r²SCAN run on orthorhombic GeO₅RbSb (Pna2₁) finished: conduction-band density-of-states effective mass = 0.38 m_e, conduction-band effective DOS at room temperature = 5.9e+18 per cm³, CB1–CB2 separation = 0.87 eV, hole effective mass = 8.3 m_e, hole DOS mass m_dh = 13 m_e, effective density of states in the valence band at room temperature = 1.2e+21 per cm³
r²SCAN run on orthorhombic Cu₂O₅Y₂ (Pna2₁) finished: conduction-band density-of-states effective mass = 11 m_e, conduction-band effective DOS at room temperature = 9e+20 per cm³, energy separation to the next conduction band of the same spin = 0.00 eV, hole effective mass = 12 m_e, hole DOS mass m_dh = 11 m_e, effective density of states in the valence band at room temperature = 8.7e+20 per cm³
r2SCAN+rVV10 run on monoclinic Cl₆Cs₂Cu₂Hg (C2/m) finished: conduction-band density-of-states effective mass = 0.31 m_e, conduction-band effective DOS at room temperature = 4.3e+18 per cm³, CB1–CB2 separation = 3.60 eV, hole effective mass = 2.3 m_e, hole DOS mass m_dh = 3.6 m_e, effective density of states in the valence band at room temperature = 1.7e+20 per cm³
r²SCAN run on monoclinic DyErO₂Te (P2₁/m) finished: conduction-band density-of-states effective mass = 1.1 m_e, conduction-band effective DOS at room temperature = 2.8e+19 per cm³, CB1–CB2 separation = 0.00 eV, hole effective mass = 0.56 m_e, hole DOS mass m_dh = 2.1 m_e, effective density of states in the valence band at room temperature = 7.4e+19 per cm³
r²SCAN run on lacunar spinel AlMo₄S₈ (F4̄3m) finished: conduction-band density-of-states effective mass = 4.0 m_e, conduction-band effective DOS at room temperature = 2e+20 per cm³, energy separation to the next conduction band of the same spin = 1.21 eV, separation between E_c↑ and E_c↓ = 1.05 eV, hole effective mass = 4.7 m_e, hole DOS mass m_dh = 5.1 m_e
r2SCAN+rVV10 run on orthorhombic As₂K₈Te (Immm) finished: conduction-band density-of-states effective mass = 0.21 m_e, conduction-band effective DOS at room temperature = 2.4e+18 per cm³, CB1–CB2 separation = 1.03 eV, hole effective mass = 4.8 m_e, hole DOS mass m_dh = 13 m_e, effective density of states in the valence band at room temperature = 1.1e+21 per cm³
r²SCAN run on monoclinic K₂NaNpO₄ (P2/m) finished: conduction-band density-of-states effective mass = 16 m_e, conduction-band effective DOS at room temperature = 1.6e+21 per cm³, energy separation to the next conduction band of the same spin = 0.05 eV, separation between E_c↑ and E_c↓ = 0.45 eV, hole effective mass = 19 m_e, hole DOS mass m_dh = 15 m_e
r²SCAN run on monoclinic InKP₂S₇ (C2) finished: conduction-band density-of-states effective mass = 3.4 m_e, conduction-band effective DOS at room temperature = 1.6e+20 per cm³, CB1–CB2 separation = 0.47 eV, hole effective mass = 2.0 m_e, hole DOS mass m_dh = 3.0 m_e, effective density of states in the valence band at room temperature = 1.3e+20 per cm³
r²SCAN run on monoclinic HfS₂ (P2₁/m) finished: conduction-band density-of-states effective mass = 0.64 m_e, conduction-band effective DOS at room temperature = 1.3e+19 per cm³, CB1–CB2 separation = 0.61 eV, hole effective mass = 0.76 m_e, hole DOS mass m_dh = 1.2 m_e, effective density of states in the valence band at room temperature = 3.4e+19 per cm³
r²SCAN run on monoclinic C₂DyKO₆ (C2/c) finished: conduction-band density-of-states effective mass = 1.3 m_e, conduction-band effective DOS at room temperature = 3.9e+19 per cm³, CB1–CB2 separation = 0.28 eV, hole effective mass = 3.4 m_e, hole DOS mass m_dh = 4.5 m_e, effective density of states in the valence band at room temperature = 2.4e+20 per cm³
r²SCAN run on rhombohedral Li₄S₈SmY₃ (R3̄m) finished: conduction-band density-of-states effective mass = 1.1 m_e, conduction-band effective DOS at room temperature = 2.7e+19 per cm³, CB1–CB2 separation = 0.00 eV, hole effective mass = 0.98 m_e, hole DOS mass m_dh = 2.7 m_e, effective density of states in the valence band at room temperature = 1.1e+20 per cm³
r2SCAN+rVV10 run on Fr4IBr3 (Cmmm) finished: conduction-band density-of-states effective mass = 0.33 m_e, conduction-band effective DOS at room temperature = 4.8e+18 per cm³, CB1–CB2 separation = 0.82 eV, hole effective mass = 4.2 m_e, hole DOS mass m_dh = 6.4 m_e, effective density of states in the valence band at room temperature = 4.1e+20 per cm³